Simulation summary

When Cs<sub>3</sub>RbPd<sub>2</sub>TeSe<sub>3</sub> (P1, No. 1) is calculated with r2SCAN meta-GGA (remark: doubtful: the k-mesh, or the interpolation on it, may be too coarse), the static dielectric constant ε<sub>0</sub> is 10.
We ran WC on ZrNbSi<sub>2</sub>As<sub>2</sub> (P4mm, No. 99) and found that its calculated E<sub>g</sub> is 0.0 eV.
When Be2HgZnSe4 (Cm) (+3.6% shear strain between [100] and [010]) is calculated with HSE06 hybrid DFT, the calculated minimum direct band gap is 2.052 eV.
We ran GGA-PBEsol on Ba<sub>4</sub>N<sub>2</sub>FBr (R-3m, No. 166) and found that its hole effective mass (harmonic mean over directions) is 2.357 m₀, its modulus of rigidity (Hill average) is 21.52 GPa, its Young's modulus E in the Hill approximation is 56.14 GPa, its elastic stiffness c11 is 78.58 GPa and its elastic stiffness c12 is 32.79 GPa.
We ran TM on Zr3Mg2 (R-3m) and found that its average DOS within approximately ±0.2 eV of the Fermi level is 1.326 states/eV per atom.
When CsGeSbBr6 (P312) (on the lattice of CsSnSbBr6) is calculated with r2SCAN meta-GGA, the average distance from each atom to its closest neighbor is 2.945 Å and the average distance from the Ge site to its 6 nearest neighbors is 2.857 Å.
We ran r²SCAN+D3(BJ) on CdInBiTe (R3m, No. 160) (remark: doubtful: it includes the strain energy of another functional's geometry) and found that its ΔE<sub>f</sub> is -0.3 eV/atom.
We ran r2SCAN meta-GGA on TlSbF<sub>6</sub> (R-3m, No. 166) and found that its unit-cell edge length a is 7.754 Å, its cell parameter along the c axis is 7.717 Å, its mass per unit volume is 5.457 g/cc, its average distance from each atom to its closest neighbor is 2.028 Å and its maximum first-shell bond length around thallium is 3.138 Å.
We ran r2SCAN meta-GGA on In<sub>4</sub>N<sub>3</sub>As (Pm, No. 6) (on the lattice of In4N3P) and found that its average DOS within approximately ±0.2 eV of the Fermi level is 0.076 states/eV per atom.
We ran r2SCAN meta-GGA on Ba2Sr4Se3Te3 (C2/m) and found that its static dielectric constant ε<sub>0</sub> is 11.
We ran r²SCANh on rock-salt LaN (Fm-3m) and found that its calculated minimum direct band gap is 0.783 eV.
When InAl<sub>2</sub>AsPSb (C2, No. 5) is calculated with N12 (remark: doubtful), the ⟨ε<sub>∞</sub>⟩ is 11.08 and the n<sub>∞</sub> (orientational average) is 3.328.